Calculated properties

* Sn6As2TeS3 (space group C2/m, No. 12): r2SCAN+rVV10 reflectivity for light of wavelength 450 nm 57 %, reflectivity for light of wavelength 550 nm 57 %, reflectivity for light of wavelength 633 nm 59 %, reflectivity for light of wavelength 650 nm 59 %
* Ti3NbGa2 (space group P4/mmm, No. 123): r²SCAN reflectivity for light of wavelength 450 nm 49 %, reflectivity for light of wavelength 550 nm 56 %, reflectivity for light of wavelength 633 nm 58 %, reflectivity for light of wavelength 650 nm 58 %
* MgZn4Bi (space group F-43m, No. 216): r²SCAN reflectivity for light of wavelength 450 nm 85 %, reflectivity for light of wavelength 550 nm 83 %, reflectivity for light of wavelength 633 nm 83 %, reflectivity for light of wavelength 650 nm 84 %
* Sr5Pd2Zn5 (space group C2/m, No. 12): r²SCAN reflectivity for light of wavelength 450 nm 51 %, reflectivity for light of wavelength 550 nm 63 %, reflectivity for light of wavelength 633 nm 66 %, reflectivity for light of wavelength 650 nm 67 %
* Pr4As3 (space group I-43d): r2SCAN+rVV10 reflectivity for light of wavelength 450 nm 34 %, reflectivity for light of wavelength 550 nm 37 %, reflectivity for light of wavelength 633 nm 37 %, reflectivity for light of wavelength 650 nm 37 %
* Sc5Ni9Si7 (space group P-6, No. 174): r²SCAN reflectivity for light of wavelength 450 nm 48 %, reflectivity for light of wavelength 550 nm 52 %, reflectivity for light of wavelength 633 nm 53 %, reflectivity for light of wavelength 650 nm 53 %
* YCo3Si2 (space group P6/mmm, No. 191): r²SCAN reflectivity for light of wavelength 450 nm 40 %, reflectivity for light of wavelength 550 nm 46 %, reflectivity for light of wavelength 633 nm 52 %, reflectivity for light of wavelength 650 nm 53 %
* Mn6Si2B (space group P-62m, No. 189): r²SCAN reflectivity for light of wavelength 450 nm 46 %, reflectivity for light of wavelength 550 nm 51 %, reflectivity for light of wavelength 633 nm 53 %, reflectivity for light of wavelength 650 nm 53 %
* MgCr2Ir3 (space group P4/mmm, No. 123): r²SCAN reflectivity for light of wavelength 450 nm 58 %, reflectivity for light of wavelength 550 nm 61 %, reflectivity for light of wavelength 633 nm 66 %, reflectivity for light of wavelength 650 nm 67 %
* ZrTa3N6 (space group P21/m): r²SCAN reflectivity for light of wavelength 450 nm 37 %, reflectivity for light of wavelength 550 nm 32 %, reflectivity for light of wavelength 633 nm 29 %, reflectivity for light of wavelength 650 nm 29 %
* Pu2RuPb (space group P4/mmm, No. 123): r²SCAN reflectivity for light of wavelength 450 nm 53 %, reflectivity for light of wavelength 550 nm 55 %, reflectivity for light of wavelength 633 nm 58 %, reflectivity for light of wavelength 650 nm 58 %
* Hf3RhN (space group Cmcm, No. 63): r²SCAN reflectivity for light of wavelength 450 nm 44 %, reflectivity for light of wavelength 550 nm 52 %, reflectivity for light of wavelength 633 nm 53 %, reflectivity for light of wavelength 650 nm 54 %